V_O–2H complex near the a-HfO₂/a-SiO₂ interface in model 2, 0.3 Å into the amorphous HfO2 from interface 1 by r2SCAN meta-GGA (remark: one site in one model; shallow levels aren't counted; the passivant doesn't stay bonded at the defect; includes a wider rearrangement of the stack; its depth differs with its charge) -> stable charge with the Fermi level at the VBM of amorphous HfO2 4 e, stable charge with the Fermi level at the CBM of amorphous HfO2 0.00 e
rutile (titanium dioxide), vacant O site paired with Ga at the Ti position, charge 0, spin 1/2, about C1 symmetry, nucleus: Ti with 6 O at 1.86 to 2.03 Å, 2.83 Å from the atom with the most spin by r2SCAN on HSE06 geometries (remark: hardly checked against measurements for such a metal; the defect's images may have set the spin's place; much of the isotropic part may be the PAW potential's error; the orbital term is left out, and may be large; in a test radical the isotropic part was over 25% off the all-electron value) -> isotropic ⁴⁷Ti hyperfine coupling a 1.34 MHz
interstitial H near the interface of pseudomorphic Si on Si0.75Ge0.25(001), 4.1 Å into the Si from interface 1, bonded to 2 Si at charge +1, bonded to 1 Si at charge -1 by HISS (remark: one site in one model; a metastable level in HSE06; the same calculation in HSE06 missed its lab check) -> transition level above valence band of Si0.75Ge0.25 (+1/0) 0.93 eV, transition level above valence band of Si0.75Ge0.25 (0/-1) 0.74 eV
amorphous As2Se3, one CH4 molecule, at one cell's lowest site, centred 2.97 Å from the nearest atom of the undisturbed glass, closest contact H to Se 2.78 Å, at rest by r2SCAN+rVV10 (remark: a learned potential made the glass) -> harmonic wavenumber of the guest with the glass held still (7th highest mode) 1310 cm-1, harmonic wavenumber of the guest with the glass held still (8th highest mode) 1300 cm-1, harmonic wavenumber of the guest with the glass held still (9th highest mode) 1290 cm-1, harmonic wavenumber of the guest with the glass held still (10th highest mode) 270 cm-1, harmonic wavenumber of the guest with the glass held still (11th highest mode) 250 cm-1, harmonic wavenumber of the guest with the glass held still (12th highest mode) 170 cm-1